Computed values

monoclinic Sc6NiRu2Ir3 (C2/m) by PBEsol (remark: doubtful: it relaxed to a cell whose proportions differ from the given one's by over 8%) -> longitudinal speed of sound in a polycrystal 5.283 km/s, transverse speed of sound in a polycrystal 2.841 km/s, elastic Debye temperature 375.3 K
Mg2Cu2SnSb (P-4m2) by PBEsol -> longitudinal speed of sound in a polycrystal 4.708 km/s, transverse speed of sound in a polycrystal 2.691 km/s, elastic Debye temperature 331.3 K
monoclinic Rh4AlGaSi4 (C2/m) by PBEsol -> longitudinal speed of sound in a polycrystal 6.093 km/s, transverse speed of sound in a polycrystal 2.930 km/s, elastic Debye temperature 403.0 K
orthorhombic MgCdZn4Se2Te4 (C222) by HSE12 -> longitudinal speed of sound in a polycrystal 3.853 km/s, transverse speed of sound in a polycrystal 2.008 km/s, elastic Debye temperature 218.9 K
cubic Y2AgSi (Fm-3m) by PET-OMAD-S (machine-learned potential) -> longitudinal speed of sound in a polycrystal 4.486 km/s, transverse speed of sound in a polycrystal 2.296 km/s, elastic Debye temperature 274.2 K
orthorhombic YLuCo4Ge4 (Cmmm) by PBEsol -> longitudinal speed of sound in a polycrystal 5.340 km/s, transverse speed of sound in a polycrystal 2.978 km/s, elastic Debye temperature 400.0 K
orthorhombic Ir6Zn3Al2Ga (Immm) by PBEsol -> longitudinal speed of sound in a polycrystal 5.134 km/s, transverse speed of sound in a polycrystal 2.772 km/s, elastic Debye temperature 387.9 K
cubic Ti6Al2O (Fm-3m) by PBEsol -> longitudinal speed of sound in a polycrystal 7.134 km/s, transverse speed of sound in a polycrystal 3.777 km/s, elastic Debye temperature 513.3 K
orthorhombic In2GaP3 (Cmc21) by PBEsol -> longitudinal speed of sound in a polycrystal 5.103 km/s, transverse speed of sound in a polycrystal 2.816 km/s, elastic Debye temperature 326.1 K
Ta2TiCo9 (P-3m1) by PBEsol -> longitudinal speed of sound in a polycrystal 6.296 km/s, transverse speed of sound in a polycrystal 3.531 km/s, elastic Debye temperature 520.3 K
Ag4SiGeS6 (Cm) by PBEsol (remark: doubtful: it relaxed to a cell whose proportions differ from the given one's by over 8%) -> longitudinal speed of sound in a polycrystal 4.201 km/s, transverse speed of sound in a polycrystal 1.798 km/s, elastic Debye temperature 219.1 K
monoclinic Ta2NbC2N (Cm) by PBEsol -> longitudinal speed of sound in a polycrystal 6.725 km/s, transverse speed of sound in a polycrystal 3.824 km/s, elastic Debye temperature 567.9 K
orthorhombic Nb2Ir3Pt3 (Fmmm) by HSE06 -> longitudinal speed of sound in a polycrystal 5.366 km/s, transverse speed of sound in a polycrystal 2.964 km/s, elastic Debye temperature 398.5 K
Hf3AgAu2Zn6 (Immm) by r2SCAN -> longitudinal speed of sound in a polycrystal 3.813 km/s, transverse speed of sound in a polycrystal 1.724 km/s, elastic Debye temperature 228.6 K
orthorhombic SrCa2As2P (Amm2) by PBEsol -> longitudinal speed of sound in a polycrystal 4.931 km/s, transverse speed of sound in a polycrystal 2.839 km/s, elastic Debye temperature 316.1 K
tetragonal BaSr2Zn (I4/mmm) by HSE06 -> longitudinal speed of sound in a polycrystal 2.862 km/s, transverse speed of sound in a polycrystal 1.735 km/s, elastic Debye temperature 160.1 K
orthorhombic La3Zn2Ge (Cmmm) by PBEsol -> longitudinal speed of sound in a polycrystal 3.456 km/s, transverse speed of sound in a polycrystal 1.656 km/s, elastic Debye temperature 189.1 K
orthorhombic Ta4WMo (Amm2) by PBEsol -> longitudinal speed of sound in a polycrystal 4.505 km/s, transverse speed of sound in a polycrystal 2.135 km/s, elastic Debye temperature 279.1 K
Mg3Hf4Zr2N3 (P-1) by PBEsol -> longitudinal speed of sound in a polycrystal 4.497 km/s, transverse speed of sound in a polycrystal 2.291 km/s, elastic Debye temperature 296.7 K
tetragonal Mn2InGe (P4/mmm) by r2SCAN (remark: doubtful: it relaxed to a cell whose proportions differ from the given one's by over 8%) -> longitudinal speed of sound in a polycrystal 2.945 km/s, transverse speed of sound in a polycrystal 1.233 km/s, elastic Debye temperature 161.2 K
triclinic Rb2InBiBr5Cl (P1) by PBEsol -> longitudinal speed of sound in a polycrystal 2.281 km/s, transverse speed of sound in a polycrystal 1.071 km/s, elastic Debye temperature 106.8 K
triclinic Li2AlGaS3Se (P1) by PBEsol -> longitudinal speed of sound in a polycrystal 4.979 km/s, transverse speed of sound in a polycrystal 2.642 km/s, elastic Debye temperature 321.7 K
orthorhombic La4Se3SF4 (Fmm2) by PBEsol -> longitudinal speed of sound in a polycrystal 4.895 km/s, transverse speed of sound in a polycrystal 2.651 km/s, elastic Debye temperature 322.8 K
Pt2Cu5Ni (I4/mmm) by PBEsol -> longitudinal speed of sound in a polycrystal 4.795 km/s, transverse speed of sound in a polycrystal 2.315 km/s, elastic Debye temperature 336.5 K